Q: What does PBE+D3(BJ) give for KLiH₂S₂ in P-4m2 (under an applied pressure of 12 GPa)?
A: The hole mass (harmonic mean over directions) is 1.126 m_e.

Task: estimate the DFT (LDA) result for Na₄ZrCO₆ in C2 (under biaxial strain of +3% in the (010) plane) (remark: doubtful).
Answer: hole mass (harmonic mean over directions) 4.366 m_e

Task: estimate the DFT-PBEsol result for wurtzite magnesium monoxide (shear strain of +4.5% between the [11-20] and [1-100] directions).
Answer: mean distance to the nearest neighbour 1.972 Å, shortest distance from Mg to its first shell of neighbours 1.972 Å and longest distance from Mg to its first shell of neighbours 1.993 Å

Task: estimate the DFT-PBEsol result for BaLa2Zr in P-6m2 (remark: doubtful).
Answer: mean Fermi velocity 2.447 10⁵ m/s

Task: estimate the PBEsol+SOC result for Cs2CuAsBr6 in P4/mmm (remark: doubtful).
Answer: density of states within about 0.2 eV of the Fermi level 0.171 states/eV per atom

Q: What does DFT-PBE give for cubic perovskite SrTaO3 in Pm-3m (remark: doubtful)?
A: The density of states within about 0.2 eV of the Fermi level is 0.228 states/eV per atom.

Task: estimate the DFT (LDA) result for TaMoS₄ in P-6m2 (remark: doubtful: it includes the strain energy of another functional's geometry).
Answer: formation energy -1.1 eV per atom

Task: estimate the SevenNet-l3i5 (machine-learned potential) result for Cd₃MgSn₂O₈ in Pm (under biaxial strain of +2% in the (100) plane).
Answer: volume 13 Å³ per atom

Q: What does DFT-PBEsol give for Ti₂NbVO₈ in C2/m?
A: The density of states within about 0.4 eV of the Fermi level is 0.370 states/eV per atom, the spin polarisation near the Fermi level is 74.02 % and the largest spin moment on one atom is 1.381 μB.

Q: What does DFT-PBE give for MgLi₃ in P6₃/mmc?
A: The calculated band gap is 0.0 eV.

Task: estimate the HSEsol result for MnTe in P63/mmc (at 16 GPa) (remark: doubtful).
Answer: calculated band gap 0.0 eV
In the lab, MnTe (B8, P63/mmc) at ambient pressure shows an optical gap of 1.3 eV.

Task: estimate the DFT (LDA) result for InVTe₄ in P2₁/m (spin-unpolarized).
Answer: calculated band gap 0.0 eV